{"compound": "BaSm2Te4", "space_group": "Pnma, No. 62", "method": "r2SCAN+rVV10", "remark": "4f moments left out", "net spin moment [μB per atom]": 0.00}
{"compound": "SbTeBr", "space_group": "Pnma", "method": "r2SCAN+rVV10", "net spin moment [μB per atom]": 0.00}
{"compound": "Cu3AsTe4", "space_group": "I-42m", "method": "r2SCAN", "net spin moment [μB per atom]": 0.00}
{"compound": "NaPtAlO4", "space_group": "Imma, No. 74", "method": "r2SCAN+rVV10", "net spin moment [μB per atom]": 0.00}
{"compound": "CuRuO4", "space_group": "Cmmm, No. 65", "method": "r2SCAN", "net spin moment [μB per atom]": 0.00}
{"compound": "Ba2AlCr2F11", "space_group": "P32, No. 145", "method": "r2SCAN+U", "net spin moment [μB per atom]": 0.00}
{"compound": "brownmillerite Sr2In2O5", "space_group": "Ima2, No. 46", "method": "r2SCANh", "net spin moment [μB per atom]": 0.00}
{"compound": "Mn2As2O7", "space_group": "C2/m", "method": "r2SCAN+U", "net spin moment [μB per atom]": 0.00}